r2SCAN predicts that a Ga atom (bonded to 4 O and 1 H; to 4 O without the defect; 1.75 Å from the defect) at interstitial H (charge -1; as H on metal; nearest metals Zn at 1.6 Å, Ga at 1.7 Å, Ga at 3.0 Å, Ga at 3.1 Å and Ga at 3.6 Å) in amorphous Ga-Zn mixed oxide with a molar Ga-to-Zn ratio of 5:1 (remark: not checked against measurements; a learned potential made the glass; usually not the lowest form at this charge; without the cell's charged background, about 0.2 eV higher per unit of positive charge; with the core hole its sign may differ) has an initial-state Ga 1s core-level binding energy shift relative to the Ga average in the defect-free film of 0.11 eV and a defect-induced initial-state shift in the Ga 1s binding energy of the same atom of -0.27 eV.

r2SCAN gives a Ga atom (with a share of the trapped electrons; neighbours O at 1.85, 1.90 and 1.93 Å; nearest metal Ga at 2.53 Å; 3.07 Å from the defect) at an O vacancy holding one H (charge -1; as H on metal; the missing O was bonded to 2 Ga and 1 Zn; nearest metals Ga at 1.8 Å, Ga at 1.9 Å, Ga at 3.1 Å, Ga at 3.1 Å and Zn at 3.3 Å) in amorphous Ga-Zn mixed oxide with a molar Ga-to-Zn ratio of 2:1 (remark: not checked against measurements; a learned potential made the glass; metals trap two of the electrons; without the cell's charged background, about 0.2 eV higher per unit of positive charge; with the core hole its sign may differ) an initial-state Ga 1s core-level binding energy shift relative to the Ga average in the defect-free film of -0.03 eV and a defect-induced initial-state shift in the Ga 1s binding energy of the same atom of 0.19 eV.

r2SCAN gives a Ga atom (bonded to 5 O; 3.91 Å from the defect) at an O vacancy holding one H (charge -1; as H on metal; the missing O was bonded to 1 In and 3 Ga; nearest metals Ga at 1.7 Å, Ga at 1.9 Å, Ga at 2.2 Å, In at 2.5 Å and Ga at 3.4 Å) in amorphous In-Ga mixed oxide with a molar In-to-Ga ratio of 1:2 (remark: not checked against measurements; a learned potential made the glass; it may ionize in a larger cell; metals trap two of the electrons, and in HSE06 such forms are almost never as stable as charge +1; without the cell's charged background, about 0.2 eV higher per unit of positive charge; with the core hole its sign may differ) an initial-state Ga 1s core-level binding energy shift relative to the Ga average in the defect-free film of -0.27 eV and a defect-induced initial-state shift in the Ga 1s binding energy of the same atom of 0.10 eV.

r2SCAN gives a Ga atom (bonded to 4 O; 2.51 Å from the defect) at interstitial H (charge -1; as H on metal; nearest metals Ga at 1.8 Å, In at 1.9 Å, Ga at 2.5 Å, Ga at 2.9 Å and Ga at 3.1 Å) in amorphous In-Ga oxide (In:Ga = 2:1) (remark: not checked against measurements; a learned potential made the glass; usually not the lowest form at this charge; without the cell's charged background, about 0.2 eV higher per unit of positive charge; with the core hole its sign may differ) an initial-state Ga 1s core-level binding energy shift relative to the Ga average in the defect-free film of 0.14 eV and a defect-induced initial-state shift in the Ga 1s binding energy of the same atom of 0.04 eV.

r2SCAN predicts that a Ga atom (with a share of the trapped electrons; neighbours O at 1.83, 1.85 and 1.94 Å; nearest metal In at 2.57 Å; 1.59 Å from the defect) at an O vacancy (charge 0; the missing O was bonded to 1 In and 2 Ga; nearest metals In at 1.3 Å, Ga at 1.6 Å, In at 3.5 Å, Ga at 3.5 Å and Ga at 3.5 Å) in amorphous In-Ga mixed oxide with a molar In-to-Ga ratio of 1:1 (remark: not checked against measurements; a learned potential made the glass; includes a lasting rearrangement of the glass; with the core hole its sign may differ) has an initial-state Ga 1s core-level binding energy shift relative to the Ga average in the defect-free film of 0.18 eV and a defect-induced initial-state shift in the Ga 1s binding energy of the same atom of 0.04 eV.

r2SCAN gives a Ga atom (bonded to 4 O; to 5 O without the defect; 2.19 Å from the defect) at an O vacancy with one H 3.3 Å away (charge -1; as H on metal; the missing O was bonded to 2 Ga and 1 Zn; the metals nearest to the vacant site are Ga at 1.6 Å, In at 2.0 Å, Ga at 2.2 Å, Zn at 3.3 Å and In at 3.7 Å) in amorphous In-Ga-Zn-O (In:Ga:Zn = 10:1:1) (remark: not checked against measurements; a learned potential made the glass; it may ionize in a larger cell; metals trap two of the electrons, and in HSE06 such forms are almost never as stable as charge +1; includes a lasting rearrangement of the glass; without the cell's charged background, about 0.2 eV higher per unit of positive charge; with the core hole its sign may differ) an initial-state Ga 1s core-level binding energy shift relative to the Ga average in the defect-free film of 0.46 eV and a defect-induced initial-state shift in the Ga 1s binding energy of the same atom of 0.32 eV.

r2SCAN predicts that a Ga atom (bonded to 4 O; 3.76 Å from the defect) at an O vacancy holding two H (charge 0; as two H on metals; the missing O was bonded to 3 In and 1 Zn; nearest metals In at 2.2 Å, Zn at 2.2 Å, In at 2.3 Å, In at 2.5 Å and Ga at 3.2 Å) in amorphous In-Ga-Zn-O (In:Ga:Zn = 4:1:1) (remark: not checked against measurements; a learned potential made the glass; with the core hole its sign may differ) has an initial-state Ga 1s core-level binding energy shift relative to the Ga average in the defect-free film of -0.11 eV and a defect-induced initial-state shift in the Ga 1s binding energy of the same atom of -0.02 eV.

r2SCAN gives a Ga atom (bonded to 4 O; 3.53 Å from the defect) at an O vacancy with one H 2.1 Å away (charge -1; as H on metal; the missing O was bonded to 2 Ga and 1 Zn; the metals nearest to the vacant site are Ga at 1.6 Å, Zn at 1.9 Å, Ga at 1.9 Å, Ga at 2.7 Å and Zn at 3.4 Å) in amorphous In-Ga-Zn-O (In:Ga:Zn = 2:1:1) (remark: not checked against measurements; a learned potential made the glass; it may ionize in a larger cell; metals trap two of the electrons, and in HSE06 such forms are almost never as stable as charge +1; without the cell's charged background, about 0.2 eV higher per unit of positive charge; with the core hole its sign may differ) an initial-state Ga 1s core-level binding energy shift relative to the Ga average in the defect-free film of -0.29 eV and a defect-induced initial-state shift in the Ga 1s binding energy of the same atom of -0.15 eV.

r2SCAN gives a Ga atom (bonded to 4 O; 3.16 Å from the defect) at interstitial H (charge +1; as a hydroxyl; nearest metals Ga at 2.5 Å, In at 2.6 Å, Ga at 2.7 Å, In at 2.9 Å and Ga at 2.9 Å) in amorphous In-Ga-Zn-O (In:Ga:Zn = 2:3:1) (remark: not checked against measurements; a learned potential made the glass; without the cell's charged background, about 0.2 eV higher per unit of positive charge; with the core hole its sign may differ) an initial-state Ga 1s core-level binding energy shift relative to the Ga average in the defect-free film of -0.09 eV and a defect-induced initial-state shift in the Ga 1s binding energy of the same atom of -0.09 eV.

r2SCAN gives a Ga atom (bonded to 4 O; to 5 O without the defect; 2.17 Å from the defect) at an O vacancy (charge +2; the missing O was bonded to 2 Ga and 2 Zn; nearest metals Ga at 2.2 Å, Zn at 2.4 Å, Zn at 2.5 Å, Ga at 2.6 Å and Ga at 3.2 Å) in amorphous Ga-Zn mixed oxide with a molar Ga-to-Zn ratio of 1:1 (remark: not checked against measurements; a learned potential made the glass; without the cell's charged background, about 0.2 eV higher per unit of positive charge; with the core hole its sign may differ) an initial-state Ga 1s core-level binding energy shift relative to the Ga average in the defect-free film of -0.07 eV and a defect-induced initial-state shift in the Ga 1s binding energy of the same atom of 0.51 eV.

r2SCAN predicts that a Ga atom (bonded to 4 O; 3.33 Å from the defect) at an O vacancy holding two H (charge 0; as two H on metals; the missing O was bonded to 3 Ga; nearest metals Ga at 1.8 Å, Ga at 1.9 Å, Ga at 2.0 Å, Ga at 2.8 Å and Ga at 3.2 Å) in non-crystalline Ga₂O₃ (remark: not checked against measurements; a learned potential made the glass; with the core hole its sign may differ) has an initial-state Ga 1s core-level binding energy shift relative to the Ga average in the defect-free film of -0.28 eV and a defect-induced initial-state shift in the Ga 1s binding energy of the same atom of -0.02 eV.

r2SCAN predicts that a Ga atom (bonded to 4 O; 2.79 Å from the defect) at interstitial H (charge +1; as a hydroxyl; nearest metals Zn at 2.4 Å, In at 2.5 Å, Zn at 2.7 Å, In at 2.8 Å and Ga at 2.8 Å) in amorphous In-Ga-Zn oxide (In:Ga:Zn = 3:1:2) (remark: not checked against measurements; a learned potential made the glass; without the cell's charged background, about 0.2 eV higher per unit of positive charge; with the core hole its sign may differ) has an initial-state Ga 1s core-level binding energy shift relative to the Ga average in the defect-free film of 0.09 eV and a defect-induced initial-state shift in the Ga 1s binding energy of the same atom of 0.13 eV.

r2SCAN gives a Ga atom (with a share of the trapped electrons; neighbours O at 1.88, 1.89 and 1.96 Å; nearest metal Ga at 2.39 Å; 1.73 Å from the defect) at an O vacancy with one H 3.7 Å away (charge -1; as H on metal; the missing O was bonded to 1 Ga and 3 Zn; the metals nearest to the vacant site are Ga at 1.3 Å, Ga at 1.7 Å, Zn at 2.3 Å, Zn at 3.3 Å and Zn at 3.4 Å) in amorphous In-Ga-Zn-O (In:Ga:Zn = 1:3:6) (remark: not checked against measurements; a learned potential made the glass; metals trap two of the electrons, and in HSE06 such forms are almost never as stable as charge +1; without the cell's charged background, about 0.2 eV higher per unit of positive charge; with the core hole its sign may differ) an initial-state Ga 1s core-level binding energy shift relative to the Ga average in the defect-free film of 0.19 eV and a defect-induced initial-state shift in the Ga 1s binding energy of the same atom of -0.07 eV.

r2SCAN gives a Ga atom (bonded to 5 O; to 4 O without the defect; 3.20 Å from the defect) at an O vacancy (charge +2; the missing O was bonded to 2 In, 1 Ga and 1 Zn; nearest metals In at 2.5 Å, Zn at 2.5 Å, In at 2.6 Å, Ga at 3.1 Å and Ga at 3.1 Å) in amorphous In-Ga-Zn-O (In:Ga:Zn = 3:2:1) (remark: not checked against measurements; a learned potential made the glass; without the cell's charged background, about 0.2 eV higher per unit of positive charge; with the core hole its sign may differ) an initial-state Ga 1s core-level binding energy shift relative to the Ga average in the defect-free film of 0.04 eV and a defect-induced initial-state shift in the Ga 1s binding energy of the same atom of 0.27 eV.

r2SCAN gives a Ga atom (neighbours O at 1.83, 1.87 and 1.96 Å; H at 1.53 Å; nearest metal In at 3.04 Å; 1.53 Å from the defect) at an O vacancy holding two H (charge 0; as two H on metals; the missing O was bonded to 2 In and 2 Ga; nearest metals Ga at 1.8 Å, In at 2.3 Å, Ga at 2.5 Å, In at 2.6 Å and Ga at 3.5 Å) in amorphous In-Ga mixed oxide with a molar In-to-Ga ratio of 3:1 (remark: not checked against measurements; a learned potential made the glass; with the core hole its sign may differ) an initial-state Ga 1s core-level binding energy shift relative to the Ga average in the defect-free film of -0.19 eV and a defect-induced initial-state shift in the Ga 1s binding energy of the same atom of -0.45 eV.

r2SCAN predicts that a Ga atom (with a share of the trapped electrons; neighbours O at 1.85, 1.93 and 2.03 Å; nearest metal Ga at 2.54 Å; 1.59 Å from the defect) at an O vacancy with one H 2.2 Å away (charge -1; as H on metal; the missing O was bonded to 2 Ga and 1 Zn; the metals nearest to the vacant site are Ga at 1.6 Å, Ga at 1.6 Å, Zn at 2.1 Å, Ga at 3.2 Å and Zn at 3.4 Å) in amorphous InGaZnO4 (cooled at 3 K/ps) (remark: not checked against measurements; a learned potential made the glass; metals trap two of the electrons, and in HSE06 such forms are almost never as stable as charge +1; without the cell's charged background, about 0.2 eV higher per unit of positive charge; with the core hole its sign may differ) has an initial-state Ga 1s core-level binding energy shift relative to the Ga average in the defect-free film of 0.26 eV and a defect-induced initial-state shift in the Ga 1s binding energy of the same atom of 0.09 eV.

r2SCAN gives a Ga atom (bonded to 4 O; 3.46 Å from the defect) at interstitial H (charge -1; as H on metal; nearest metals Zn at 1.6 Å, Zn at 1.7 Å, Ga at 2.7 Å, Zn at 3.0 Å and Ga at 3.5 Å) in amorphous Ga-Zn oxide (Ga:Zn = 1:2) (remark: not checked against measurements; a learned potential made the glass; usually not the lowest form at this charge; includes a lasting rearrangement of the glass; without the cell's charged background, about 0.2 eV higher per unit of positive charge; with the core hole its sign may differ) an initial-state Ga 1s core-level binding energy shift relative to the Ga average in the defect-free film of -0.08 eV and a defect-induced initial-state shift in the Ga 1s binding energy of the same atom of -0.12 eV.